First-principles data

HISS predicts that GaBiO3 (space group Pmc2_1, orthorhombic) has a calculated direct gap Eg,dir of 4.495 eV and a directionally averaged hole effective mass (harmonic mean) of 0.912 m_e.
DFT-HSE06 gives a gallium-on-tin substitution (Ga(Sn)) (site 2 of 4) in Sn2GeSi2 (space group P1, triclinic) (on 1 of 12 sublattice sites) a calculated maximum gap around the Fermi energy of 0.645 eV and a calculated energy separation between the highest filled and lowest empty states of 0.000 eV.
DFT-HSE06 predicts that Cd substituting for Zn in Y3Zn (space group P4/mmm) (1 in 8) has an energy of substitution of 0.13 eV.
r2SCAN0 gives a scandium-on-barium substitution (Sc(Ba)) in CaC2-type BaO2 (12.5% Sc-doped) a calculated maximum gap around the Fermi energy of 4.162 eV, a calculated energy separation between the highest filled and lowest empty states of 4.162 eV, a net μ_spin per cell of 1 Bohr magnetons and a highest spin moment of any atom of 0.747 Bohr magnetons.
DFT-r2SCAN gives a neutral vacancy on the cadmium sublattice (V(Cd)) (site 2 of 2) in CdMgS2 (space group P3m1, trigonal) (32-atom simulation cell) an average nearest-neighbor outward relaxation at the defect site of -0.102 angstrom and a largest displacement magnitude among host-lattice atoms of 0.187 angstrom.
DFT-r2SCAN predicts that the (10-10) surface of In3AuNi2Y3 (space group P-62m, hexagonal) (t_film = 6.5 Å) has an electron work function of 3.33 eV.
HSEsol gives a two-dimensional crystal of TaSe2 (space group R-3m, rhombohedral) (3-layer slab) a near-Fermi-level density of states (DOS, window half-width ≈ 0.2 eV) of 0.467 states/eV per atom.
DFT-PBEsol predicts that V4Co4Si3Ge (space group P-43m) has a compression modulus of 206 GPa.
DFT-r2SCAN predicts that Bi3ScSe6 (space group P2_1/m, monoclinic) has a me* of 0.37 m_e.
DFT-HSE06 predicts that Mg substituting for In (site 2 of 2) in ScIn2N3 (space group Cc) (1 in 12) (remark: doubtful) has a net μ_spin per cell of 1 Bohr magnetons.
DFT-r2SCAN gives the (1 0 0) surface of Al3Co (space group P4_2/mnm, tetragonal) (t_film = 12.4 Å) an electron work function of 4.30 eV.
HISS gives the (100) surface of SrS3 (space group Aea2) (13.5 Å film) a VBM depth below vacuum of 5.41 eV.
DFT-r2SCAN gives USbS (space group P4/nmm, tetragonal) a total magnetic moment per atom of 0.92 Bohr magnetons per atom.
DFT-r2SCAN gives a two-dimensional crystal of Mo3TaSe8 (space group Pm, monoclinic) (2-layer slab) a near-Fermi-level density of states (DOS, window half-width ≈ 0.2 eV) of 0.340 states/eV per atom.
DFT-PBEsol predicts that Zn2Ag2LaSr3 (space group Cm, monoclinic) has a mass per unit volume of 5.351 g/cm³, an average distance from each atom to its closest neighbor of 2.983 angstrom, a lattice parameter a of 8.565 angstrom, a unit-cell edge length b of 9.350 angstrom, a lattice parameter c of 6.182 angstrom and a lattice angle β of the conventional cell of 110.3 degrees.
DFT-r2SCAN predicts that Al2GaBAs4 (space group R3m, rhombohedral) has a lattice parameter a of 3.871 angstrom and a lattice parameter c of 38.12 angstrom.
DFT-r2SCAN predicts that a copper-on-niobium substitution (Cu(Nb)) in Cr3Si-type Nb3Si (on 1 of 24 sublattice sites) has an energy of substitution of 0.61 eV.
DFT-r2SCAN gives the (1 1 0) surface of SnOsNbLi (space group F-43m, cubic) (t_film = 13.4 Å) an average distance from each atom to its closest neighbor of 2.664 angstrom, a vertical distance between the film's topmost and bottommost nuclei of 12.96 angstrom and a closest atom–atom distance of 2.578 angstrom.
optB88-vdW predicts that the (0001) surface of AgRu2Y4 (space group R-3m, rhombohedral) (t_film = 7.7 Å) has an electron work function of 2.79 eV.
DFT-r2SCAN predicts that a neutral vacancy on the zinc sublattice (V(Zn)) in ZnFeZr6 (space group C2/m, monoclinic) (32-atom simulation cell) has a near-Fermi-level density of states (DOS, window half-width ≈ 0.4 eV) of 1.030 states/eV per atom, a spin polarization near the Fermi level of -3.90 %, a net μ_spin per cell of 3.297 Bohr magnetons and a highest spin moment of any atom of 1.935 Bohr magnetons.
DFT-PBEsol predicts that the (0 1 0) surface of Cs2TeO2F4 (space group C2/m, monoclinic) (t_film = 6.3 Å) has an E_surf of 0.20 J/m2.
optB88-vdW gives a tin-on-germanium substitution (Sn(Ge)) (9-fold site) in Pd6BaGe4 (space group P-6m2, hexagonal) (on 1 of 12 sublattice sites) (remark: doubtful: it includes the strain energy of another functional's geometry) an energy of substitution of 0.27 eV.
DFT-r2SCAN predicts that Mo15Sr (space group Cmmm, orthorhombic) (mid pair) (remark: doubtful) has a pair binding energy (negative = bound) of 0.107 eV.
DFT-HSE06 predicts that a lead-on-magnesium substitution (Pb(Mg)) in MgC2 (space group P4_2/mnm, tetragonal) (on 1 of 16 sublattice sites) has a calculated maximum gap around the Fermi energy of 2.208 eV and a calculated energy separation between the highest filled and lowest empty states of 2.208 eV.
rev-vdW-DF2 gives a tungsten-on-hafnium substitution (W(Hf)) in V2Ti2HfN5 (space group I4/mmm, tetragonal) (on 1 of 5 sublattice sites) (remark: doubtful: the cells may differ in a second way, such as a distortion that only some of them made, so their differences needn't come from the stated change) a near-Fermi-level density of states (DOS, window half-width ≈ 0.4 eV) of 0.465 states/eV per atom.
DFT-PBEsol predicts that a (110) surface slab of Co5Ir4 (parent-cubic {100} orientation, thickness of about 11 Å, with replacement of the outermost cobalt by nickel) has an electron work function of 5.25 eV.
PBEsol+DMFT gives a (0001) surface slab of Au3Mn (~9 Å thick, outermost Au replaced by Pd) a maximum long-time d-shell magnetic moment in the paramagnetic phase of 4.189 Bohr magnetons and a maximum equal-time d-shell moment of 4.247 Bohr magnetons.
DFT-r2SCAN gives the (1 0 0) surface of ZnLiPO4 (space group I-4, tetragonal) (t_film = 7.1 Å) (remark: doubtful: the cell isn't fully relaxed) an E_surf of 0.75 J/m2.
DFT-r2SCAN predicts that the (10-10) surface of BiSn2Cu3 (space group P6_3/mmc, hexagonal) (t_film = 7.3 Å) has a near-Fermi-level density of states (DOS, window half-width ≈ 0.2 eV) of 0.420 states/eV per atom.
DFT-PBEsol predicts that the (1 0 0) surface of InZnAu2Ba (space group I-4m2, tetragonal) (t_film = 4.5 Å) has an electron work function of 3.22 eV.
rVV10 predicts that a two-dimensional crystal of CoTeBr (space group C2/m, monoclinic) (2-layer slab) has an EA of 4.68 eV.
r2SCAN+SOC gives the (1 0 1) surface of AgPd5 (space group P4/mmm, tetragonal) (t_film = 10.7 Å) an electron work function of 4.77 eV.